Simulation summary

O vacancy with two H inside, in amorphous InZnO (cation ratio In:Zn = 5:1), electron chemical potential at the CBM, 7 sampled sites that can bind excess electrons; DFT (r2SCAN) (remark: a learned potential made the glass; not checked against measurements); proportion of sites with equilibrium charge state +2 100 %
oxygen vacancy containing two hydrogen atoms, low-density amorphous InGaZnO4, 4.75 g/cc, electron chemical potential at the CBM, 8 sampled sites that can bind excess electrons; DFT (r2SCAN) (remark: a learned potential made the glass; not checked against measurements); proportion of sites with equilibrium charge state +2 100 %
oxygen vacancy in amorphous In–Ga–Zn–O (In:Ga:Zn = 3:1:1), electron chemical potential at the CBM, 31 sampled sites that can bind excess electrons; DFT (r2SCAN) (remark: a learned potential made the glass; not checked against measurements); proportion of sites with equilibrium charge state +2 97 %; proportion of sites with equilibrium charge state 0 3 %
two H trapped at one O vacancy in amorphous In–Ga–Zn–O with an In:Ga:Zn cation ratio of 5:1:6, electron chemical potential at the CBM, 7 sampled sites that can bind excess electrons; HSE06 (relaxed in HSE06) (remark: a learned potential made the glass; not checked against measurements); proportion of sites with equilibrium charge state +2 100 %
two H trapped at one O vacancy in amorphous In–Ga–Zn–O with an In:Ga:Zn cation ratio of 4:1:1, electron chemical potential at the CBM, 6 sampled sites that can bind excess electrons; HSE06 (relaxed in HSE06) (remark: a learned potential made the glass; not checked against measurements); proportion of sites with equilibrium charge state +2 100 %
oxygen vacancy in amorphous In–Ga–Zn–O (In:Ga:Zn = 2:1:2), electron chemical potential at the CBM, 27 sampled sites that can bind excess electrons; DFT (r2SCAN) (remark: a learned potential made the glass; not checked against measurements); proportion of sites with equilibrium charge state +2 85 %; proportion of sites with equilibrium charge state 0 15 %
two H trapped at one O vacancy in amorphous In–Ga–Zn–O with an In:Ga:Zn cation ratio of 2:1:3, electron chemical potential at the CBM, 7 sampled sites that can bind excess electrons; HSE06 (relaxed in HSE06) (remark: a learned potential made the glass; not checked against measurements); proportion of sites with equilibrium charge state +2 100 %
two H trapped at one O vacancy in amorphous In–Ga–Zn–O with an In:Ga:Zn cation ratio of 10:1:1, electron chemical potential at the CBM, 7 sampled sites that can bind excess electrons; HSE06 (relaxed in HSE06) (remark: a learned potential made the glass; not checked against measurements); proportion of sites with equilibrium charge state +2 100 %
O vacancy with two H inside, in amorphous GaZnO (cation ratio Ga:Zn = 1:5), electron chemical potential at the CBM, 7 sampled sites that can bind excess electrons; DFT (r2SCAN) (remark: a learned potential made the glass; not checked against measurements); proportion of sites with equilibrium charge state +2 71 %; proportion of sites with equilibrium charge state 0 29 %
O vacancy with two H inside, in amorphous InGaO (cation ratio In:Ga = 1:1), electron chemical potential at the CBM, 7 sampled sites that can bind excess electrons; HSE06 (relaxed in HSE06) (remark: a learned potential made the glass; not checked against measurements); proportion of sites with equilibrium charge state +2 100 %
O vacancy with two H inside, in amorphous InZnO (cation ratio In:Zn = 1:2), electron chemical potential at the CBM, 7 sampled sites that can bind excess electrons; hybrid DFT (HSE06) (remark: a learned potential made the glass; not checked against measurements); proportion of sites with equilibrium charge state +2 100 %
O-vacancy defect in an a-In-Ga-O film composition of In:Ga = 2:1 (atomic), electron chemical potential at the CBM, 26 sampled sites that can bind excess electrons; HSE06 (relaxed in HSE06) (remark: a learned potential made the glass; not checked against measurements); proportion of sites with equilibrium charge state +2 88 %; proportion of sites with equilibrium charge state 0 12 %